(101) surface of α-cristobalite SiO<sub>2</sub> with 4.9 Q³ silanols/nm², band of the antisymmetric Zr-N stretch of N bonded to two C and Zr (mixed with the rock of CH3 bonded to N; one mode per cell) at the reacting site after the step Hf-O-H* + Zr(NMe2)4 → Hf-O-Zr(NMe2)3* + HNMe2 (earlier: HfCl4 binds at O-H and loses Cl as HCl, then H2O replaces the grafted group's Cl with OH, releasing HCl (three times)), 1.6 nm² cell; r2SCAN+rVV10 (remark: the product may have lower forms); average length of the bonds undergoing the stretching vibration: 2.050 Å; Cartesian force constant of the bonded pair projected onto the bond axis: 16.6 eV/Å²; assigned motion's contribution to the vibrational band: 40 %